Computed values

When D022 Al3Nb is calculated with DFT (r2SCAN), the ε1 at 633 nm is 18 and the imaginary permittivity ε″ at 633 nm is 30.